According to ωB97M-V//ωB97X-D3(BJ), the gas-phase dissociation La(iPr-fmd)⁻ → La⁻ + iPr-fmd (iPr-fmd: N,N'-diisopropylformamidinato) (remark: not checked against measurements; an atom's spin-orbit lowering may be too small) has a dissociation energy (T = 0 K) of 4.48 eV. According to ωB97M-V//ωB97X-D3(BJ), gas-phase fragmentation of the GeF(OH)₃⁻ anion to Ge(OH)₃⁻ and atomic fluorine (remark: not checked against measurements) has a dissociation energy (T = 0 K) of 3.27 eV. According to ωB97M-V//ωB97X-D3(BJ), OH⁻ loss from SnO(OH)⁻ to form SnO in the gas phase (remark: not checked against measurements) has a dissociation energy (T = 0 K) of 3.02 eV. At the ωB97M-V//ωB97X-D3(BJ) level, loss of H⁻ from gaseous MnH(CO)₄⁻ to give Mn(CO)₄ (remark: not checked against measurements; far from the other functionals; a ground state's spin is unsure) shows a dissociation energy (T = 0 K) of 4.08 eV. At the ωB97M-V//ωB97X-D3(BJ) level, O loss from BOBr⁺ to give BBr⁺ in the gas phase (remark: not checked against measurements) shows a dissociation energy (T = 0 K) of 5.97 eV. At the ωB97M-V//ωB97X-D3(BJ) level, the gas-phase dissociation SiBr(OMe)⁻ → SiBr + OCH3⁻ (remark: not checked against measurements) shows a dissociation energy (T = 0 K) of 3.81 eV. At the ωB97M-V//ωB97X-D3(BJ) level, the gas-phase dissociation Sn(NMe2)⁻ → Sn + NMe2⁻ (remark: not checked against measurements; an atom's spin-orbit lowering may be too small) shows a dissociation energy (T = 0 K) of 2.63 eV. According to ωB97M-V//ωB97X-D3(BJ), loss of CH₃⁺ from gaseous CF₃CH₂CH₃⁺ to leave neutral CF₃CH₂ (parent molecule: 1,1,1-trifluoropropane) (remark: not checked against measurements) has a dissociation energy (T = 0 K) of 2.23 eV. According to ωB97M-V//ωB97X-D3(BJ), the gas-phase dissociation Al(C5Me5)⁺ → Al⁺ + C5Me5 (remark: not checked against measurements) has a dissociation energy (T = 0 K) of 2.42 eV. According to ωB97M-V//ωB97X-D3(BJ), the gas-phase dissociation CF3CHFCHF2⁺ → CHF2CHCF3⁺ (rearranged) + F (parent molecule: 1,1,1,2,3,3-hexafluoropropane) (remark: not checked against measurements) has a dissociation energy (T = 0 K) of 1.95 eV. At the ωB97M-V//ωB97X-D3(BJ) level, gas-phase fragmentation of the LaF₂⁻ anion to LaF⁻ and atomic fluorine (remark: not checked against measurements; the ion may have a lower form) shows a dissociation energy (T = 0 K) of 6.85 eV. According to ωB97M-V//ωB97X-D3(BJ), the gas-phase dissociation Mo(C4H6)(CO)3⁺ → Mo(CO)3 + 1,3-C4H6⁺ (ligand: butadiene) (remark: not checked against measurements) has a dissociation energy (T = 0 K) of 3.91 eV. At the ωB97M-V//ωB97X-D3(BJ) level, gas-phase fragmentation of the WF₆⁻ anion to WF₅⁻ and atomic fluorine (remark: not checked against measurements) shows a dissociation energy (T = 0 K) of 5.77 eV. According to ωB97M-V//ωB97X-D3(BJ), the gas-phase dissociation AlMe(NMe2)2⁺ → Al(NMe2)2 + CH3⁺ (remark: not checked against measurements) has a dissociation energy (T = 0 K) of 5.94 eV. According to ωB97M-V//ωB97X-D3(BJ), the gas-phase dissociation InH(NH2)⁺ → InH⁺ + NH2 (remark: not checked against measurements; a structure keeps a stray imaginary mode) has a dissociation energy (T = 0 K) of 3.08 eV. At the ωB97M-V//ωB97X-D3(BJ) level, gas-phase fragmentation of the VI₂⁻ anion to VI⁻ and atomic iodine (remark: not checked against measurements; a ground state's spin is unsure) shows a dissociation energy (T = 0 K) of 3.99 eV. According to ωB97M-V//ωB97X-D3(BJ), the gas-phase dissociation InH3(py)⁺ (in loosely held pieces) → InH2(py) + H⁺ (py: pyridine) (remark: not checked against measurements) has a dissociation energy (T = 0 K) of 9.20 eV. According to ωB97M-V//ωB97X-D3(BJ), AsOF⁺ → F⁺ + AsO in the gas phase (remark: not checked against measurements) has a dissociation energy (T = 0 K) of 11.04 eV. At the ωB97M-V//ωB97X-D3(BJ) level, the gas-phase dissociation SiMe3(vinyl)⁺ → SiMe3 + C2H3⁺ (remark: not checked against measurements) shows a dissociation energy (T = 0 K) of 3.73 eV. At the ωB97M-V//ωB97X-D3(BJ) level, the gas-phase reaction CHFBrI⁻ (weakly bound complex) → CHFI⁻ + Br (remark: not checked against measurements) shows a dissociation energy (T = 0 K) of 2.43 eV. According to ωB97M-V//ωB97X-D3(BJ), the gas-phase fragmentation [In(O₂CH)]⁺ → In⁺ + O₂CH (remark: not checked against measurements) has a dissociation energy (T = 0 K) of 1.18 eV. According to ωB97M-V//ωB97X-D3(BJ), the gas-phase dissociation AlMe2(O2CH)⁻ → AlMe(O2CH) + CH3⁻ (remark: not checked against measurements; the ion is at best metastable) has a dissociation energy (T = 0 K) of 3.59 eV. According to ωB97M-V//ωB97X-D3(BJ), the unimolecular decomposition of isolated As(O)H₂⁺ to H and a rearranged As(O)H⁺ ion (remark: not checked against measurements) has a dissociation energy (T = 0 K) of 0.54 eV. According to ωB97M-V//ωB97X-D3(BJ), the gas-phase reaction CHFCl₂⁻ (weakly bound complex) → CFCl₂⁻ + H (remark: not checked against measurements) has a dissociation energy (T = 0 K) of 2.76 eV.